Computed values

| compound | symmetry | functional | V/N [Å³ per atom] |
|---|---|---|---|
| Rb₂NaNbSe₄ | I4̄2m | HSE06 | 33.0 |